Q: What does DFT-HSE06 give for a complex of Ca at the La position and Hf at the Al position in rhombohedral LaAlO₃ (R3̄c) (remark: shallow levels aren't counted)?
A: The highest stable charge state is 1 e and the lowest stable q is 0 e.